DFT results

Formula  Space group  Method  Strongest IR peak position [1/cm]  IIR of the strongest band [km/mol]  Total infrared absorption intensity [km/mol]  Maximum polar-mode LO frequency ωLO [1/cm]
TmCuB5O10  Ibam  r2SCAN and HSE06  1375  4113  16513  1555
Ba2CrO4  P21/c  r2SCAN+U and HSE06  677  1074  5368  815